{"compound": "Ru(0001) (clean surface)", "system": "reaction TiBr4 → TiBr3* + Br* at a full inhibitor layer of aniline (bound by aniline → C6H6N* + ½ H2; 1.9 per nm²), less one molecule per cell,, 1.57 nm² periodic slab, gas held at 10 Pa", "method": "transition-state theory on r2SCAN+rVV10", "remark": "not checked against measurements; from a constrained structure, not a true saddle; other bonds change too; with estimated vibrations", "log10(k_rev/s⁻¹) at 400 °C": 9.3}
{"compound": "AlN(0001), with NH2 on three in four of the top Al atoms and NH3 on the rest, carrying the product of N-H* + Ru(acac)2(CO)2 → N-Ru(acac)(CO)2* + Hacac", "system": "reaction Ru(acac)(CO)2* + H2 → RuH(CO)2* + Hacac, 1.00 nm² periodic slab, gas held at 10 Pa", "method": "transition-state theory on HSE06-D3(BJ)//r2SCAN+rVV10", "remark": "not checked against measurements; the polar slab has an unscreened field; the precursor's own reaction is doubtful", "−kB d ln k_des/d(1/T) of the gaseous product at 250 °C [eV]": 0.68, "log10 k in s⁻¹ for the product desorption step at 250 °C": 10.3}
{"compound": "(110) face of tungsten with a half monolayer of atomic oxygen adsorbed in threefold hollow positions (2×1 periodicity)", "system": "MoCl5 adsorbed on a full inhibitor layer of aniline (bound by aniline → C6H6N* + ½ H2; 3.5 per nm²), simulation cell cross-section 1.70 nm²", "method": "rev-vdW-DF2//r2SCAN+rVV10", "remark": "not checked against measurements; the adsorbed precursor is ionized, so this holds only at about one per cell", "E_ads of the molecule (negative = bound) [eV]": -0.79}
{"compound": "non-crystalline HfO2 with 6.7 surface OH groups per square nanometer", "system": "reaction O-[C3H9Si]* + LaCp3 → O-La(C5H5)2* + [C3H9Si]C5H5 (LaCp3 = tris(cyclopentadienyl)lanthanum) at a full inhibitor layer of (dimethylamino)trimethylsilane (bound by SiMe3(NMe2) + H* → SiC3H9* + C2H7N; 2.5 per nm²), less one molecule per cell,, simulation cell cross-section 1.19 nm²", "method": "r2SCAN+rVV10", "remark": "a spectator ligand has slipped on or left its metal; one patch of a glass that a learned potential made", "Si–C distance of the forming or breaking bond in the activated complex [angstrom]": 2.15, "La–O distance of the forming or breaking bond in the activated complex [angstrom]": 2.43, "Si–O distance of the forming or breaking bond in the activated complex [angstrom]": 2.07, "shortest reacting La–C bond distance in the transition-state structure, of 5 [angstrom]": 2.99, "rTS(La–C), longest of 5 reacting contacts [angstrom]": 3.03}